Within r²SCAN, Sc3GaN in Pm-3m is found to have a cell volume per atom of 16.7 Å³/atom. Within r2SCAN+rVV10, AgGaTeS in Cc is found to have a cell volume per atom of 25.3 Å³/atom. Within r²SCAN, Zr3Nb2Ge3 in P63/mcm is found to have a cell volume per atom of 18.6 Å³/atom. Within r2SCAN+rVV10, CaSn4Te5 in Immm is found to have a cell volume per atom of 31.9 Å³/atom.